monoclinic Hf3TiO8 (Pm), N at the O position (site 4 of 8), 1 in 32
functional: HSE06
lattice constant a: 5.530 Å
lattice constant b: 3.298 Å
lattice constant c: 6.397 Å
mean distance from the doped site to its 14 nearest neighbours: 2.508 Å
change in volume per atom: 0.297 %

wurtzite zinc telluride (P6_3mc), Cr at the Zn position, 1 in 18
functional: LDA
net spin moment of the cell: 4.002 μB
largest spin moment on one atom: 3.550 μB

Ca2AgTeO6 (P1), neutral Ag interstitial, 30-atom cell
functional: PBEsol
density of states within about 0.4 eV of the Fermi level: 0.229 states/eV per atom

hexagonal Zr5AlSn3 (P6_3/mcm), Si at the Al position, 1 in 4
functional: HSE06
substitution energy: -1.19 eV

tetragonal CrMo5Ge2 (P-4m2)
functional: r2SCAN
volume: 14.6 Å³ per atom

monoclinic Ga8TeSe5S2 (Pm), neutral Te self-interstitial, 32-atom cell
functional: rVV10
calculated widest gap near the Fermi level: 0.309 eV
calculated gap between filled and empty levels: 0.309 eV

orthorhombic SrLaAu3 (Cmcm), (001) surface plane, 9.1 Å film
functional: HSE06
calculated band gap: 0.00 eV

trigonal CsCrVCl6 (P312)
functional: PBEsol
magnetic moment: 0.67 μB per atom

Mg3Zn5S5Se3 (Pm), Li substituting for Zn (site 4 of 5), 1 in 10
functional: BLYP
remark: doubtful: it includes the strain energy of another functional's geometry
substitution energy: 0.13 eV

rhombohedral InAlO3 (R3c), (11-20) surface plane, 5.1 Å film
functional: HSE06
mean distance to the nearest neighbour: 1.903 Å
distance between the film's outermost nuclei: 4.295 Å
shortest distance between two atoms: 1.823 Å

orthorhombic Cu3PS2Se2 (Pmn2_1), Sb at the Se position (site 1 of 2), 1 in 8
functional: r2SCAN
remark: doubtful: the moment doesn't fit the electron count, so bands are partly filled on this k-mesh
net spin moment of the cell: 0.852 μB
largest spin moment on one atom: 0.160 μB

monoclinic NaC2O2 (P2_1/c), N at the O position (4-fold site), 6.25% N
functional: PBEsol+D3
net spin moment of the cell: 1 μB
largest spin moment on one atom: 0.537 μB

tetragonal YZrGe (P4/nmm), (100) surface plane, 16.5 Å film
functional: PBEsol
surface energy: 1.64 J/m²

trigonal W3MoS2Se4Te2 (P3m1), P at the Se position (site 3 of 4), 1 in 12
functional: r²SCAN+D3(BJ)
substitution energy: 1.15 eV

monoclinic PtGaS (P2_1)
functional: HSE06
calculated band gap: 0.61 eV

triclinic lithium cadmium borate (LiCdBO3) (P-1), (110) surface plane, 13.1 Å film
functional: r²SCAN+D3(BJ)
calculated smallest direct gap: 2.882 eV